Simulation summary

formula; space group; theory; result
Ag4F6Ni; No. 128; r2SCAN+U; net magnetic moment 0.18 μB per atom
Ca2Ni5Zn12; No. 166; r2SCAN meta-GGA; "states at the Fermi level per eV per atom of its element (Ca 3d) 0.55; states at the Fermi level per eV per atom of its element (Ni 3d) 0.71; states at the Fermi level per eV per atom of its element (Zn 3d) 0.010"
Mg4ZnIn5; P-1; r2SCAN meta-GGA; "elastic constant (C24) 2.2 GPa; elastic constant (C25) -2.1 GPa; elastic constant (C26) -1.6 GPa; elastic constant (C34) -1.5 GPa; elastic constant (C35) 4.1 GPa; elastic constant (C36) 2.2 GPa"
Ba2CaZn3; Cmmm; r2SCAN meta-GGA; "mean Bader charge (Ba) 1.02 e; mean Bader charge (Ca) 1.29 e; mean Bader charge (Zn) -1.11 e"
AsBaPd; No. 194; r2SCAN+rVV10; "permittivity at 633 nm (ε1) 3.8; permittivity at 633 nm (ε2) 8.8"
LaO6RuSc; No. 149; r2SCAN meta-GGA; "resistivity times mean free path along worst axis 105 ×10⁻¹⁶ Ω m²; spin polarisation of current 100 %"
BCo2RhSc; No. 123; r2SCAN meta-GGA; "electrons per atom (filled shells, Sc 3d) 1.8; band centre from the Fermi level (filled shells, Sc 3d) -2.60 eV; electrons per atom (filled shells, Co 3d) 7.8; band centre from the Fermi level (filled shells, Co 3d) -2.21 eV; electrons per atom (filled shells, Rh 4d) 8.3; band centre from the Fermi level (filled shells, Rh 4d) -3.39 eV"
manganese chromate; No. 12; HSE06 hybrid DFT; "sizes of the largest moments within atomic spheres (Mn) 4.12 μB; sizes of the largest moments within atomic spheres (Cr) 0.13 μB"
La3Li2Pb4; No. 12; r2SCAN meta-GGA; "electrons per atom (filled shells, La 5d) 2.1; band centre from the Fermi level (filled shells, La 5d) -1.72 eV; electrons per atom (filled shells, La 4f) 0.1; band centre from the Fermi level (filled shells, La 4f) -1.20 eV; electrons per atom (filled shells, Pb 6s) 1.5; band centre from the Fermi level (filled shells, Pb 6s) -8.52 eV"
Na3NpO4(OH)2·2H2O; No. 14; r2SCAN meta-GGA; "electrons per atom (filled shells, Np 6d) 1.8; band centre from the valence band top (filled shells, Np 6d) -3.10 eV; electrons per atom (filled shells, Np 5f) 3.6; band centre from the valence band top (filled shells, Np 5f) -1.71 eV; electrons per atom (filled shells, O 2p) 4.8; band centre from the valence band top (filled shells, O 2p) -2.42 eV"
Cu2Si3Zr2; No. 63; r2SCAN meta-GGA; "absorption of a small sphere in water (400 to 700 nm) 12 μm²/μm³; absorption of a small sphere in water (700 to 1350 nm) 5.0 μm²/μm³"
NaSmGeO4; Pnma; r2SCAN meta-GGA; "elastic constant (C11) 147 GPa; elastic constant (C12) 63.9 GPa; elastic constant (C13) 62.0 GPa; elastic constant (C22) 147 GPa; elastic constant (C23) 58.8 GPa; elastic constant (C33) 144 GPa"